First-principles data

Task: estimate the GGA-PBE result for an isolated sheet of Ge2SbScSe5 (remark: doubtful).
Answer: electron affinity 4.05 eV

Task: estimate the bond-order (force field) result for ordered CdSe0.5Te0.5 (Ima2).
Answer: energy relative to the R3m order -4.461 meV/atom

Task: estimate the r²SCAN result for TiWO5 (Amm2) (remark: doubtful: it includes the strain energy of another functional's geometry).
Answer: formation energy -2.62 eV per atom

Task: estimate the AIREBO (force field) result for 3R graphite (C) (relaxed from R-3m polymorph 2) (remark: doubtful: it includes the strain energy of another functional's geometry).
Answer: energy relative to the P63/mmc structure 0.14 meV/atom

Q: What does SCC-DFTB (tight binding) give for Ag (-1% uniaxial strain parallel to [001])?
A: The density of states within about 0.2 eV of the Fermi level is 0.337 states/eV per atom, the mean Fermi velocity is 11.67 10⁵ m/s, the energy relative to the unstrained cell is 0.105 meV/atom and the uniaxial stress, positive in tension is -0.199 GPa.

Q: What does PET-OMat-S (machine-learned potential) give for B2NP (P3m1)?
A: The lowest optical phonon at the zone centre (negative if imaginary) is 265.6 cm⁻¹.

Task: estimate the LDA result for V2Pt3SSe9 (P3m1) (remark: doubtful: it includes the strain energy of another functional's geometry).
Answer: formation energy -0.49 eV per atom

Q: What does GGA-PBE give for Ti6CN5 (C2/m) (-3% isotropic strain within the (001) plane)?
A: The volume is 9.3 Å³ per atom.